Calculated properties

Cs2NaWF6 in Fm-3m; DFT-PBEsol; lowest optical-branch frequency at the BZ center (negative for an imaginary mode) 54.61 cm-1
BaTa$_2$Se$_6$ in P$\bar{3}$1m; DFT (LDA); calculated minimum direct energy gap 0.739 eV
rock-salt InAs in Fm$\bar{3}$m, under biaxial strain of -2% in the (001) plane; DFT-r2SCAN; density of states within about 0.2 eV of the Fermi energy 0.519 states/eV per atom; Fermi-surface average of v$_F$ 8.006 10⁵ m/s; E$_{strained}$ − E$_{unstrained}$ 10.99 meV per atom; mean biaxial stress (tension positive) -4.056 GPa
KTlGeCl$_5$Br in Imm2; DFT-PBEsol (remark: doubtful); direction-averaged hole mass m$_h$ (harmonic mean) 1.133 m₀
In3TaS4 in I-43m; DFT-HSE06 (remark: doubtful); direction-averaged hole mass m$_h$ (harmonic mean) 1.686 m₀
Ti$_6$CN$_5$ in P$\bar{3}$1m; DFT-r2SCAN; density of states within about 0.4 eV of the Fermi energy 0.326 states/eV per atom
BaCaCO$_3$F$_2$ in P6$_3$/mmc; r2SCAN+D4; static k value 15.1
ScRhCd$_4$ in F$\bar{4}$3m; DFT-r2SCAN; average volume per atom 19.3 Å³ per atom